DFT results

Compound, Symmetry, Case, Theory, Remark, Result
Cu2GaAlO4, P-3m1, -, PBE+U, doubtful, orientationally averaged effective hole mass (harmonic average) 2.785 m_e
gamma-triphosphorus pentanitride, -, -, SCAN, -, calculated Eg (direct) 3.896 eV
hexagonal Mg2Ni, -, under biaxial strain of +1% in the (11-20) plane, GGA-PBEsol, -, strain perpendicular to the (11-20) plane -0.635 %
In2GeHfO7, Cm, -, WC, -, conduction-band effective mass 0.35 m_e